At the BEEF-vdW level, the neutral Pt vacancy (VPt) (site 3 of 4) in Ca$_2$ScPt$_7$P$_3$ [I$\bar{4}$m2, tetragonal] (26-atom cell) shows an average DOS within approximately ±0.4 eV of the Fermi level of 0.350 states/eV per atom.
At the HSE06 level, the neutral Ru vacancy (VRu) in Sc$_4$RuInGa$_2$ [R$\bar{3}$m, rhombohedral] (32-atom cell) shows an average DOS within approximately ±0.4 eV of the Fermi level of 0.328 states/eV per atom.
According to PBEsol, Co substituting for Pt in fluorite-type PtSn2 [Fm-3m] (1 in 8) (remark: doubtful) has an average DOS within approximately ±0.4 eV of the Fermi level of 0.338 states/eV per atom.
At the optB86b-vdW level, Rh$_5$Co$_7$ [P3m1, trigonal] shows an average DOS within approximately ±0.4 eV of the Fermi level of 1.267 states/eV per atom, a DOS spin polarization near E$_F$ of -13.86 % and a maximum atom-resolved spin moment of 1.856 μB.